DFT results

Lu3Mn3Ga2Si (P-6) (-3% biaxial strain in the (0001) plane, other dimensions held) was studied in DFT-PBEsol, where its net spin moment equals 0.8 μB per atom.
tetragonal Mg4CuO5 (I4/mmm) was studied in PW91, where its electronic density of states near the Fermi level (within about 0.2 eV) equals 0.301 states/eV per atom.
rhombohedral Zn3Ga2O6 (R3m) (biaxial ε∥ = +2%, (0001) plane) was studied in DFT-PBE, where its theoretical lowest direct bandgap equals 0.848 eV.
Within DFT-PBE, NbReS2Se2 (R3m) (+3% biaxial strain in the (0001) plane) (remark: doubtful: the average over energy may be far from the value at the Fermi level itself, and can even change the other way) is found to have an electronic density of states near the Fermi level (within about 0.2 eV) of 0.656 states/eV per atom.